KBrO3 (R3m): calculated and measured properties

Static dielectric constant. Calculations give 6.207 with r2SCAN+D3(BJ)-ATM, 6.27 with r2SCAN meta-GGA, 6.942 with DFT (PBEsol), 6.726 with DFT (PBE), 6.187 with r2SCAN+D3(BJ) and 6.3 with HSE06 hybrid DFT. Experiment gives 7.3 (298 K, at 2 MHz).

Density. Calculations give 3.42 g/cm³ with r2SCAN+rVV10, 2.987 g/cm³ with DFT (PBE), 3.1 g/cm³ with HSE06 hybrid DFT, 3.331 g/cm³ with DFT (PBEsol) and 3.28 g/cm³ with r2SCAN meta-GGA. Measurements give 3.25 g/cm³, 3270 kg/m³, or 3.27 g/cm³ (291 K) and 3.24 g/cm³.

Lattice constant c. Calculations give 8.788 Å with DFT (PBE), 8.209 Å with DFT (PBEsol) and 8.204 Å with r2SCAN meta-GGA. Experiment gives 8.142 Å (KBrO3 type) and 8.152 Å.